Computed values

Mo on B's site in h-BN [P63/mmc] was studied in r2SCAN+rVV10 (remark: the spin is unsure), where its m_loc(Mo), q = -2, PAW-sphere projection equals 0.88 Bohr magnetons.

A Mo dopant on a Li site (Mo_Li) in trigonal LiNbO₃ was studied in DFT-r2SCAN (remark: the spin is unsure), where its m_loc(Mo), q = +4, PAW-sphere projection equals 0.80 Bohr magnetons, its m_loc(Mo), q = +3, PAW-sphere projection equals 1.57 Bohr magnetons, its m_loc(Mo), q = +2, PAW-sphere projection equals 2.26 Bohr magnetons and its m_loc(Mo), q = +1, PAW-sphere projection equals 1.72 Bohr magnetons.

Mo on Ti's site in Pb2ZrTiO6 [R3m] was studied in DFT-r2SCAN (remark: the spin is unsure), where its m_loc(Mo), q = -1, PAW-sphere projection equals 2.31 Bohr magnetons.

Within DFT-r2SCAN, a Mo dopant on a Hf site (Mo_Hf) in monoclinic HfO₂ [P2₁/c] (remark: the spin is unsure) is found to have a m_loc(Mo), q = 0, PAW-sphere projection of 1.68 Bohr magnetons and a m_loc(Mo), q = -1, PAW-sphere projection of 2.52 Bohr magnetons.

A Mo interstitial (Moᵢ) in hexagonal La₂O₃ was studied in DFT-r2SCAN (remark: the spin is unsure; a lower state may be missing), where its m_loc(Mo), q = +4, PAW-sphere projection equals 1.48 Bohr magnetons, its m_loc(Mo), q = +3, PAW-sphere projection equals 2.28 Bohr magnetons and its m_loc(Mo), q = +1, PAW-sphere projection equals 0.79 Bohr magnetons.

Within DFT-r2SCAN, interstitial Mo in α-Ga2O3 [R-3c] (remark: the spin is unsure; a lower state may be missing; the guest may have taken a host atom's site) is found to have a m_loc(Mo), q = +3, PAW-sphere projection of 2.53 Bohr magnetons.